compound & space group & case & method & result \\
\hline
hexagonal gallium mononitride & - & niobium incorporated on the gallium sublattice, charge +1, spin 1/2, about C1 symmetry, nucleus: Ga with 4 N at 1.92 to 1.97 Å, 3.24 Å from the atom with the most spin & HSE06 & ⁶⁹Ga quadrupole coupling constant 13.3 MHz; quadrupolar asymmetry parameter ηQ 0.60; Voronoi spin population of the atom 0.009 electrons; s-projected spin magnetization within the atom's PAW sphere 0.004 electrons; local p-channel spin population (PAW-sphere projection) 0.006 electrons \\
β-gallia & #12 & complex formed by aluminum incorporated on the gallium sublattice and calcium incorporated on the gallium sublattice, charge +1, spin 1, on the Ga site with 6 O at a mean 2.00 Å and the Ga site with 6 O at a mean 2.00 Å, about C1 symmetry, nucleus: Ga with 4 O at 1.80 to 1.90 Å, 1.9 Å from the atom with the most spin & r2SCAN on HSE06 geometries & ⁶⁹Ga quadrupole coupling constant 31.1 MHz; Voronoi spin population of the atom -0.006 electrons \\